With rev-vdW-DF2, we obtain for adsorbed Ti(NH)I4 on N/Ti-terminated TiN(100) a d_min(Ti–N), adsorbate Ti to surface N of 2.23 Å, a shortest Ti_ads–Ti_surf distance of 2.95 Å, a d_min(I–Ti), adsorbate I to surface Ti of 2.81 Å, a d_min(N–Ti), adsorbate N to surface Ti of 1.97 Å, a maximum Ti–I bond distance in the adsorbate of 3.03 Å and a Ti–N bond length in the adsorbate of 1.84 Å.